Simulation summary

interstitial H in amorphous In-Ga-Mg oxide (In:Ga:Mg = 1:1:1), 18 sampled sites that can trap electrons, Fermi level at the conduction band minimum by DFT (r2SCAN) (remark: a learned potential made the glass; not checked against measurements) → fraction of sites with stable charge state +1 100 %